HSE06 with spin–orbit coupling run on MgSe0.0625Te0.9375/InSb on InSb(110) finished: band offset VBM(MgSe0.0625Te0.9375) − VBM(InSb) = -1.504 eV, computed E_g(MgSe0.0625Te0.9375) = 2.753 eV, computed E_g(InSb) = 0.077 eV
HSE06 with spin–orbit coupling run on In0.0625Al0.8125Ga0.125N/Al0.9375Ga0.0625N heterostructure, pseudomorphic on AlN(0001) (remark: this method failed a lab check: barrier for holes) finished: band offset VBM(In0.0625Al0.8125Ga0.125N) − VBM(Al0.9375Ga0.0625N) = 0.212 eV
a dielectric-dependent hybrid with spin–orbit coupling run on PbSnO3/Ca0.5Pb0.5HfO3 heterostructure, pseudomorphic on PbSnO3(001) finished: band offset VBM(PbSnO3) − VBM(Ca0.5Pb0.5HfO3) = -0.447 eV, computed E_g(PbSnO3) = 3.003 eV, computed E_g(Ca0.5Pb0.5HfO3) = 4.397 eV
a dielectric-dependent hybrid with spin–orbit coupling run on PbHfO3/BaSnO3 heterostructure, pseudomorphic on PbHfO3(001) finished: band offset VBM(PbHfO3) − VBM(BaSnO3) = 1.164 eV, computed E_g(PbHfO3) = 3.484 eV, computed E_g(BaSnO3) = 3.130 eV
HSE06 with spin–orbit coupling run on InSb/Cd0.0625Mg0.9375Te on InSb(110) finished: band offset VBM(InSb) − VBM(Cd0.0625Mg0.9375Te) = 1.443 eV, computed E_g(InSb) = 0.077 eV, computed E_g(Cd0.0625Mg0.9375Te) = 2.736 eV
a dielectric-dependent hybrid with spin–orbit coupling run on AgTaO3/KNbO3 heterostructure, pseudomorphic on KNbO3(001) finished: band offset VBM(AgTaO3) − VBM(KNbO3) = 0.483 eV, computed E_g(AgTaO3) = 3.225 eV, computed E_g(KNbO3) = 2.889 eV
HSE06 with spin–orbit coupling run on Cd0.625Mg0.375S/Ge heterostructure, pseudomorphic on Ge(110) finished: band offset VBM(Cd0.625Mg0.375S) − VBM(Ge) = -2.261 eV, computed E_g(Cd0.625Mg0.375S) = 2.813 eV, computed E_g(Ge) = 0.716 eV
a dielectric-dependent hybrid with spin–orbit coupling run on β-Al1.25In0.25Ga0.5O3/β-AlGaO3 heterostructure, pseudomorphic on β-Al1.25In0.25Ga0.5O3(−201) (remark: this method failed a lab check: barrier for holes) finished: band offset VBM(β-Al1.25In0.25Ga0.5O3) − VBM(β-AlGaO3) = 0.127 eV
a dielectric-dependent hybrid with spin–orbit coupling run on SrTiO3/KTa0.5Nb0.5O3 heterostructure, pseudomorphic on SrTiO3(001) finished: band offset VBM(SrTiO3) − VBM(KTa0.5Nb0.5O3) = 0.387 eV, computed E_g(SrTiO3) = 3.447 eV, computed E_g(KTa0.5Nb0.5O3) = 3.378 eV
HSE06 with spin–orbit coupling run on AlP0.875Sb0.125/MgS0.875Te0.125 on GaAs(110) finished: band offset VBM(AlP0.875Sb0.125) − VBM(MgS0.875Te0.125) = 1.346 eV, computed E_g(AlP0.875Sb0.125) = 1.683 eV, computed E_g(MgS0.875Te0.125) = 3.440 eV
a dielectric-dependent hybrid with spin–orbit coupling run on YSc0.25In0.75O3/LaAl0.25Sc0.75O3 heterostructure, pseudomorphic on SrTiO3(001) finished: band offset VBM(YSc0.25In0.75O3) − VBM(LaAl0.25Sc0.75O3) = 0.079 eV, computed E_g(YSc0.25In0.75O3) = 5.513 eV, computed E_g(LaAl0.25Sc0.75O3) = 6.288 eV
a dielectric-dependent hybrid with spin–orbit coupling run on β-Ga2O3/β-AlGaO3 heterostructure, pseudomorphic on β-AlGaO3(−201) (remark: this method failed a lab check: barrier for holes) finished: band offset VBM(β-Ga2O3) − VBM(β-AlGaO3) = 0.221 eV